Compound & Symmetry & Case & Functional & Remark & Result \\
\hline
SrAg₆Sn₂ & P4/mmm & - & SevenNet-l3i5 (machine-learned potential) & doubtful: it relaxed to a cell whose proportions differ from the given one's by over 8% & elastic constant C44 20.90 GPa; Poisson's ratio (Hill average) 0.381; longitudinal speed of sound in a polycrystal 3.042 km/s; transverse speed of sound in a polycrystal 1.336 km/s; elastic Debye temperature 158.4 K \\
MoRhCo & P2₁/m & - & MACE-MPA-0 (machine-learned potential) & - & shear modulus (Hill average) 116.0 GPa; Young's modulus (Hill average) 302.1 GPa; Poisson's ratio (Hill average) 0.302; longitudinal speed of sound in a polycrystal 6.180 km/s; transverse speed of sound in a polycrystal 3.294 km/s; elastic Debye temperature 461.9 K \\
Na₄MgSi₂Se₆ & C2 & -3% [100] uniaxial strain, lateral dimensions fixed & LAK & - & electron effective mass 0.81 m_e \\
HfMnCoPt & Pmmm & - & r²SCAN & doubtful: it relaxed to a cell whose proportions differ from the given one's by over 8%; without LO-TO splitting & highest zone-center phonon 232 cm-1 \\
Pb₃CdSe₄ & Amm2 & at p = 1 GPa & r2SCAN+rVV10 & - & longest distance from Se to its first shell of neighbours 3.139 Å; change in volume -2.600 % \\
W₃Co₂Al₃ & P6̄2m & -2.4% equibiaxial strain in (112̄0) & SOGGA & - & density of states within about 0.2 eV of the Fermi level 0.634 states/eV per atom; energy relative to the unstrained cell 12.52 meV/atom; mean in-plane stress, positive in tension -5.445 GPa \\
Fe₅Si & P3̄m1 & -1% equibiaxial strain in (0001) & PBEsol & - & density of states within about 0.2 eV of the Fermi level 0.827 states/eV per atom; spin polarisation near the Fermi level -7.07 %; largest spin moment on one atom 2.306 μB; magnetocrystalline anisotropy (positive for an easy axis) 0.005 meV/atom; magnetocrystalline anisotropy per volume (positive for an easy axis) 0.082 MJ/m³; orbital moment of the most magnetic element 0.035 μB \\
Ga₃Te₄ & C2/m & - & BEEF-vdW & doubtful: it includes the strain energy of another functional's geometry & formation energy -0.18 eV/atom \\
Ca4Zr3O10 & I4/mmm & - & PBEsol & - & volume 13.9 Å³/atom \\
monoclinic Na₂Co₂TeO₆ & - & - & r²SCAN & - & mean distance to the nearest neighbour 2.029 Å; β of the conventional cell 108.5 °; mean distance from the Na site to its 2 nearest neighbours 2.333 Å \\
Mo₂CoPtAl₈ & R3 & -4.5% equibiaxial strain in (101̄0) & EAM (force field) & - & energy relative to the unstrained cell 25.53 meV/atom; mean in-plane stress, positive in tension -5.037 GPa \\
Ni5Si & Cmmm & spins alternating (100) planes & r²SCAN & - & magnetic moment 0.00 μB/atom \\
SrMoCO₂ & P4/mmm & - & HSE06 & - & computed band gap 0.00 eV \\
Be₂Sn₂P₃Sb & C2 & - & HSE06 & - & formation energy -0.19 eV/atom \\
Rb₂K₂CdP₂ & R3̄m & - & PBEsol & - & lattice constant a 5.808 Å; lattice constant c 26.69 Å; density 2.705 g/cm³; mean distance to the nearest neighbour 2.916 Å \\
KWOsO₆ & P312 & - & r²SCAN & - & onset of strong absorption (10 per μm) 2.613 eV; reflectance at 589 nm 19.26 %; refractive index at 589 nm 2.564; extinction coefficient at 589 nm 0.015; refractive index at 193 nm 2.036; extinction coefficient at 193 nm 0.685 \\
Pb₃Ge₃Si₂ & R3m & - & r²SCAN & - & density of states within about 0.2 eV of the Fermi level 0.261 states/eV per atom \\
Mo4Ag3O12 & Im-3 & - & PBEsol+DMFT & - & largest lasting moment of a d shell in the paramagnet 0.119 μB; largest instantaneous moment of a d shell 1.605 μB; mass enhancement of the quasiparticles 1.145 \\
Ir₂Co & C2/m & - & LDA & - & density of states within about 0.4 eV of the Fermi level 1.316 states/eV per atom; spin polarisation near the Fermi level -2.49 %; largest spin moment on one atom 1.360 μB \\
Pb₄CdS₂Te₃ & Cm & at p = 1 GPa & PBEsol & doubtful: the gap is so narrow that the bands may be inverted & hole mass (harmonic mean over directions) 0.185 m_e \\
NbPtTe₄ & P2/m & - & PBEsol & doubtful: it includes the strain energy of another functional's geometry & formation energy -0.34 eV/atom \\
Cd2CoC10N4O8H14Cl4 & P-1 & - & r²SCAN & - & shear modulus (Hill average) 8.09 GPa; Young's modulus (Hill average) 21.42 GPa; largest spin moment on one atom 2.672 μB; Poisson's ratio (Hill average) 0.324; longitudinal speed of sound in a polycrystal 3.648 km/s; transverse speed of sound in a polycrystal 1.862 km/s \\
HfMnRhGe & F-43m & - & HSE06 & - & volume 14.4 Å³/atom \\
Fe2B & I4/mcm & -2.4% biaxial strain in the (001) plane & r2SCAN+rVV10 & doubtful & energy relative to the unstrained cell 15.51 meV/atom; mean in-plane stress, positive in tension -12.21 GPa \\
SnPb4S2Te3 & I4mm & - & PBEsol & - & volume 30.0 Å³/atom \\
HfZr₇C₄N & R3m & - & r²SCAN & - & elastic constant C33 295.6 GPa; elastic constant C44 80.83 GPa; Poisson's ratio (Hill average) 0.242; longitudinal speed of sound in a polycrystal 6.489 km/s; transverse speed of sound in a polycrystal 3.784 km/s; elastic Debye temperature 498.8 K \\
cubic perovskite TlNiF₃ & - & -1% equibiaxial strain in (110) & PBEsol+DMFT & - & largest lasting moment of a d shell in the paramagnet 1.935 μB; largest instantaneous moment of a d shell 1.952 μB \\
HgMg₂Zn₂SeTe₄ & Cm & -1% equibiaxial strain in (010) & PET-OMAD-S (machine-learned potential) & - & energy relative to the unstrained cell 1.311 meV/atom; mean in-plane stress, positive in tension -0.703 GPa \\
Sr2SnF8 & C2/m & - & PBEsol & - & volume 15.7 Å³/atom \\
Hf₇AlC₂N₂ & Pmm2 & at p = 8 GPa & PET-OMat-S (machine-learned potential) & - & volume 14.8 Å³/atom \\
C₂H₆Hg₂O₆S₂ & C2/c & at p = 6 GPa & r2SCAN+D3(BJ) & - & volume 10.3 Å³/atom \\
CuAl₂S₃I & Cm & uniaxial strain ε = +4.5% along [100] & PET-MAD-S 1.6 (machine-learned potential) & - & volume 23.0 Å³/atom \\